First-principles data

[RPBE//rev-vdW-DF2] SiH3 adsorbed on Si-terminated IrSi(011) (axes b < a < c) precovered with 8.9 CH3 per nm², slab cell with a surface area of 1.57 nm² (remark: the same calculation in rev-vdW-DF2 missed its lab check on clean surfaces; the layer has a lower arrangement that the search missed): formation energy ΔEf with respect to gaseous SiH4 and H2 = 0.24 eV
[HSE06] As on In's site near the interface of HfO2 on In-terminated InAs(001), 0.9 Å into the InAs from interface 2, the lower cation-terminated (001) face of InAs against HfO2, at a site bonded to 2 As + 2 O (remark: one site in one model; one charge is only metastable; this method missed its lab check): defect level (+2/0) above EV of a-HfO2 = 2.83 eV, (+2/0) charge transition level below the CBM of amorphous HfO2 = 2.72 eV, thermodynamic charge transition level ε(+1/0) referenced to the InAs valence band maximum = 0.55 eV, E_CBM(InAs) − ε(+1/0) = -0.31 eV, defect level (+1/0) above EV of a-HfO2 = 2.70 eV, (+1/0) charge transition level below the CBM of amorphous HfO2 = 2.85 eV
[PBEsol] Mo diffusion along the coincidence interface of Ru(0001) with O-terminated α-quartz SiO2(0001), 13:4 lattice match, 13.9° rotation, strains of -0.9% and -0.9% in SiO2 (remark: the same calculation in r2SCAN missed its lab check; an idealized interface; metastable, as the host can rebuild around the defect; a lower path may exist): activation energy difference relative to bulk diffusion, along the easiest direction = -2.01 eV, effective boundary activation energy with segregation, Qgb + E_seg, minus the bulk activation energy (lowest-Q direction) = -3.16 eV
[HSE06] wurtzite AlN (P63mc), Hf on Al's site next to Ti on Al's site, charge -1, spin 3/2, about C1 symmetry, nucleus: N with 4 Al at 1.87 to 1.92 Å, 3.53 Å from the atom with the most spin (remark: the ground state is unsure): ¹⁴N isotropic hyperfine coupling constant = 4.78 MHz, dipolar hyperfine coupling T of ¹⁴N (A∥ = A_iso + 2T) = 0.47 MHz, e²Qq/h (¹⁴N) = -0.19 MHz, nuclear quadrupole coupling asymmetry η = 0.18, net spin within the atom's Voronoi cell = 0.042 electrons, atomic s spin population ρs (PAW sphere) = 0.005 electrons
[HSE06] zircon-type hafnium(IV) silicate, boron-titanium pair (B_Si–Ti_Hf), charge 0, spin 1/2, about Cs symmetry, nucleus: O with 1 Si at 1.64 Å, 1 Ti at 2.02 Å and 1 Hf at 2.31 Å, 2.84 Å from the atom with the most spin, mean of 2 alike (remark: a lower, rearranged state exists): smallest-magnitude principal value of the ¹⁷O hyperfine tensor = -0.63 MHz, intermediate-magnitude principal value of the ¹⁷O hyperfine tensor = -0.93 MHz, largest-magnitude principal value of the ¹⁷O hyperfine tensor = -9.85 MHz, core spin-polarisation contribution to A_iso(¹⁷O) = 2.34 MHz
[r2SCAN+rVV10] GaN(0001) with F:Ga(top) = 3:4, ligand transfer F* + SiHCl(CH3)2 → Cl* + SiHF(CH3)2, which hands Cl to a top Ga atom (originally bonded to 3 N and 3 F), 1.40 nm² slab cell (remark: other bonds change too; the polar slab has an unscreened field): new Cl–Ga bond length in the product = 2.38 Å
[ωB97M-V//r2SCAN+rVV10] NiCl2(10-14) with one added NiCl2 unit, reaction Ni* + 2 Cl* + DME(g) → NiCl2(DME)(g) (DME = 1,2-dimethoxyethane) at the added Ni atom (originally bonded to 4 Cl), 1.44 nm² cell (remark: not checked against measurements): overall reaction energy, normalised to the number of atoms removed = -0.05 eV
[PBE0-D3(BJ)//ωB97X-D3(BJ)] gaseous V(NtBu)Br3, name: tribromo(tert-butylimido)vanadium (remark: not checked against measurements): adiabatic ionization energy (AIE) = 9.16 eV